{"compound": "TiNbN2", "space_group": "P4/mmm", "system": "+2.4% biaxial (110) strain at constant perpendicular cell length", "method": "rSCAN", "calculated bandgap [eV]": 0.00}